Simulation summary

cubic ScN | r2SCAN meta-GGA | calculated minimum direct energy gap: 1.302 eV [expt.: smallest direct gap = 2.1 eV (rock-salt)]
C$_{3}$H$_{12}$GaN in R3m | RS-DDH | calculated minimum direct energy gap: 8.814 eV
BiSeCl in P2$_{1}$/m | HSE06+D3 | calculated minimum direct energy gap: 2.309 eV
R-Nb2O5 in C2/m, +2% biaxial strain in the (010) plane, other dimensions held | HSE06 hybrid DFT | calculated minimum direct energy gap: 4.429 eV | reciprocal of the direction-averaged inverse hole effective mass: 1.931 mₑ | E$_{strained}$ − E$_{unstrained}$: 10.40 meV per atom | mean in-plane stress (negative in compression): 5.997 GPa [expt.: unstrained Nb2O5 (orthorhombic, Pbam): band gap = 3.5 eV]